First-principles data

* a-SiO2 with 1.4 free OH/nm², ligand transfer O* + NbCl5 → O-NbCl4* + Cl*, which hands Cl to a top Si atom (originally bonded to 4 O), 1.45 nm² cell: r2SCAN+rVV10 (remark: one patch of a glass that a learned potential made; the site is in a strained three-membered ring; the surface is metastable, as it has a lower form) transition-state Bader charge of the reacting Si atom 3.22 e, transition-state Bader charge of the reacting O atom -1.50 e, transition-state Bader charge of the reacting Nb atom 2.52 e, transition-state Bader charge of the reacting Cl atom -0.62 e